Formula, Space group, Case, Theory, Remark, Result
alpha-Al2O3, R-3c, "Ga–Y defect pair (Ga(Al)–Y(Al)), charge -1, spin 1/2, about C1 symmetry, nucleus: O with 2 Al at 1.70 to 1.78 Å and 1 Y at 2.03 Å, 2.39 Å from the atom with the most spin", DFT-HSE06, this charge is never the stable one, ¹⁷O Fermi contact term -76.8 MHz; electron–nuclear dipolar coupling constant T for ¹⁷O (A∥ = A_iso + 2T) -13.2 MHz; CQ(¹⁷O) -2.59 MHz; asymmetry of the EFG tensor 0.58; N↑ − N↓ in the atom's Voronoi cell 0.096 electrons; net s-electron spin within the atom's projector augmented-wave sphere 0.008 electrons
monoclinic HfO2, P21/c, "Si on Hf's site next to Ti on Hf's site, charge +1, spin 1/2, about C1 symmetry, nucleus: O with 3 Hf at 2.04 to 2.14 Å, 4.8 Å from the atom with the most spin", DD-PBE0 on HSE06 geometries, "a lower, rearranged state exists", ¹⁷O Fermi contact term -4.79 MHz; electron–nuclear dipolar coupling constant T for ¹⁷O (A∥ = A_iso + 2T) -4.56 MHz; CQ(¹⁷O) 0.61 MHz; N↑ − N↓ in the atom's Voronoi cell 0.026 electrons
HfZrO4, Pc, "Y on Zr's site, polar orthorhombic phase, Hf and Zr in alternate (001) planes, charge +1, spin 1, about C1 symmetry, nucleus: O with 1 Zr at 2.13 Å, 1 Hf at 2.19 Å and 1 Y at 2.38 Å, with the most spin", DD-PBE0 on HSE06 geometries, "a lower, rearranged state exists", ¹⁷O Fermi contact term -20.4 MHz; electron–nuclear dipolar coupling constant T for ¹⁷O (A∥ = A_iso + 2T) -57.9 MHz; CQ(¹⁷O) -13.2 MHz; N↑ − N↓ in the atom's Voronoi cell 0.768 electrons
monoclinic ZrO2, P21/c, "Pd on Zr's site, charge -1, spin 1/2, about C1 symmetry, nucleus: O with 3 Zr at 2.15 to 2.36 Å and 1 Pd at 2.19 Å, 2.19 Å from the atom with the most spin", PBEsol on HSE06 geometries, -, ¹⁷O Fermi contact term -12.1 MHz; electron–nuclear dipolar coupling constant T for ¹⁷O (A∥ = A_iso + 2T) -3.10 MHz; CQ(¹⁷O) -3.50 MHz; N↑ − N↓ in the atom's Voronoi cell 0.017 electrons